Calculated properties

PBEsol gives Pd3Nb2Se8 (Pbam) (-2.4% uniaxial strain along [100]) a lattice constant a of 10.47 angstrom, a b-axis length of 15.14 angstrom, a length of lattice vector c of 3.550 angstrom, a ρ_calc of 6.710 g/cc, a nearest-neighbor distance averaged over all atoms of 2.467 angstrom and a minimum first-shell coordination distance d_min of Se of 2.419 angstrom.
r²SCAN gives Sn3Si5C4Ge4 (P3m1) (at 2.5 GPa) a volume strain εV of -2.347 %.